Calculated properties

Crystal & Symmetry & Case & Method & Remark & A$_{iso}$(²⁵Mg) [MHz] & Anisotropic ²⁵Mg hyperfine coupling constant b (A∥ = a + 2b) [MHz] \\
\hline
MgO & Fm-3m & Al on Mg's site next to a vacancy of Mg, charge +1, spin 1, about C2v symmetry, nucleus: Mg with 6 O at 2.01 to 2.23 Å, 2.23 Å from the atom with the most spin, mean of 2 alike & HSE06 & the isotropic part lacks core polarization & 2.79 & -0.43 \\